Computed values

Measurements on TiCoSn (F-43m) find a saturation moment per atom of 0.119 μB (C1_b half-Heusler). Within r²SCAN, TiCoSn (space group F-43m) is found to have a net moment of 0.00 μB per atom.

Ta<sub>3</sub>NbPbB<sub>4</sub> (space group Immm) was studied in r²SCAN, where its net moment equals 0.00 μB per atom.

Within r2SCAN+U, LiMg7AlV6O15 (space group P1) is found to have a net moment of 0.00 μB per atom.

Within r²SCAN, NaBeB<sub>3</sub>O<sub>6</sub> (space group C222<sub>1</sub>) is found to have a net moment of 0.00 μB per atom.

Within r²SCAN, PdCu8Sn3 (space group Cmcm) is found to have a net moment of 0.00 μB per atom.

Within r2SCAN+U, Cu<sub>2</sub>WO<sub>4</sub> (space group I4<sub>1</sub>/amd) is found to have a net moment of 0.00 μB per atom.

Ca6Cu5AuBiP5 (space group P-62m) was studied in r2SCANh, where its net moment equals 0.00 μB per atom.

Within r²SCAN, YCu<sub>5</sub>S<sub>4</sub> (space group R3m) is found to have a net moment of 0.00 μB per atom.

Within r2SCAN+rVV10, NiTiF8 (space group C2) is found to have a net moment of 0.00 μB per atom.

MgNi<sub>2</sub>O<sub>3</sub> (space group Immm) was studied in HSE, where its net moment equals 0.00 μB per atom.

Cu<sub>2</sub>NiGe (space group P4/mmm) was studied in r²SCAN, where its net moment equals 0.00 μB per atom.

Tl<sub>2</sub>Ge<sub>5</sub>S<sub>6</sub> (space group P2<sub>1</sub>/c) was studied in vdW-DF3-opt2, where its net moment equals 0.00 μB per atom.